DFT results

## InBiS, Te substituting for S in a sheet, 1 in 12
HISS results
ionization potential: 5.36 eV